SrBi2HfS6 in R3 by PBEsol => average volume per atom 25.8 Å^3/atom
MgMo4Ir5 in P4/mmm by SevenNet-l3i5 (machine-learned potential) => average volume per atom 15.3 Å^3/atom
Ga2Ge2O7 in C2/m by HSE06 => average volume per atom 11.3 Å^3/atom
TaCrN in P31m by PBEsol => average volume per atom 11.3 Å^3/atom